Computed values

Compound	Symmetry	System	Theory	Remark	Highest-frequency Γ mode without LO–TO splitting [cm-1]
Cd5S2Se3	R3m	-0.5% biaxial strain in the (0001) plane	r²SCAN	without LO-TO splitting	290